First-principles data

monoclinic IrLi$_{4}$O$_{6}$Pt [C2] / HSE06 / max. abs. magnetic moment per Ir atom (within atomic spheres): 0.51 Bohr magnetons
BaEr2CoO5 [Pnma] / HSE06 (remark: 4f moments left out) / max. abs. magnetic moment per Co atom (within atomic spheres): 2.51 Bohr magnetons
monoclinic Ag$_{2}$F$_{8}$SrTl [P2/m] / HSE06 / max. abs. magnetic moment per Ag atom (within atomic spheres): 0.34 Bohr magnetons
MnIn2SnO6 [R3] / HSE06 / max. abs. magnetic moment per Mn atom (within atomic spheres): 4.21 Bohr magnetons
RbMnPdCl6 [Cm] / HSE06 / max. abs. magnetic moment per Mn atom (within atomic spheres): 4.35 Bohr magnetons / max. abs. magnetic moment per Pd atom (within atomic spheres): 0.45 Bohr magnetons
monoclinic CoMnO$_{6}$Sc$_{2}$ [P2$_{1}$/c] / HSE06 / max. abs. magnetic moment per Mn atom (within atomic spheres): 2.67 Bohr magnetons / max. abs. magnetic moment per Co atom (within atomic spheres): 2.57 Bohr magnetons
C16H16CuO4 [P-1] / HSE06 / max. abs. magnetic moment per Cu atom (within atomic spheres): 0.71 Bohr magnetons
orthorhombic BFe$_{2}$O$_{5}$Sc [Pbam] / HSE06 / max. abs. magnetic moment per Fe atom (within atomic spheres): 3.51 Bohr magnetons / max. abs. magnetic moment per O atom (within atomic spheres): 0.12 Bohr magnetons